## Na$_2$AuSn$_3$ (P6$_3$/mmc), r2SCAN-optimized geometry
LAK results
mean Fermi velocity: 5.76 ×10⁵ m/s

## Zr5RuSb3 (P63/mcm), r2SCAN structure
LAK results
mean Fermi velocity: 2.57 ×10⁵ m/s

## L21 Cu$_2$HfAl, r2SCAN-optimized geometry
LAK results
mean Fermi velocity: 8.38 ×10⁵ m/s

## HfSiTe (P4/nmm), r2SCAN structure
PBEsol results
remark: without dispersion, so weakly bound layers or chains may lie too far apart
mean Fermi velocity: 7.14 ×10⁵ m/s

## Y$_2$Ir$_3$Ge$_5$ (Ibam), r2SCAN-optimized geometry with lattice parameters c < a < b
LAK results
mean Fermi velocity: 4.09 ×10⁵ m/s

## L12 Pt$_3$Zn (Pm$\bar{3}$m), r2SCAN-optimized geometry
r2SCAN results
mean Fermi velocity: 5.94 ×10⁵ m/s

## rhodium monoboride (P6$_3$/mmc), r2SCAN-optimized geometry
LAK results
mean Fermi velocity: 8.67 ×10⁵ m/s

## PdSn$_3$ (Cmce), r2SCAN-relaxed structure, b < c < a
HSE06 results
mean Fermi velocity: 8.27 ×10⁵ m/s

## LaPdCd$_2$ (Cmcm), at the r2SCAN equilibrium geometry, lattice constants ordered a < c < b
HSE06 results
mean Fermi velocity: 6.19 ×10⁵ m/s

## Zr$_2$PdH$_2$ (I4/mmm), r2SCAN-optimized geometry
PBEsol results
mean Fermi velocity: 4.34 ×10⁵ m/s

## LaNi2Ge2 (I4/mmm), r2SCAN structure
r2SCAN results
mean Fermi velocity: 4.89 ×10⁵ m/s

## Lu$_5$Ge$_3$ (P6$_3$/mcm), r2SCAN-optimized geometry
r²SCAN + SOC results
mean Fermi velocity: 3.06 ×10⁵ m/s

## D0a Cu$_3$Al, at the r2SCAN equilibrium geometry, lattice constants ordered a < c < b
LAK results
mean Fermi velocity: 10.5 ×10⁵ m/s

## Nb$_5$Si$_3$B (P6$_3$/mcm), r2SCAN-optimized geometry
r2SCAN results
mean Fermi velocity: 4.15 ×10⁵ m/s

## Pd$_2$In (Pnma), r²SCAN meta-GGA geometry, axes labelled c, a, b from longest to shortest
PBEsol results
mean Fermi velocity: 6.62 ×10⁵ m/s

## C15 LuRh$_2$, r2SCAN-optimized geometry
HSE06 results
mean Fermi velocity: 5.72 ×10⁵ m/s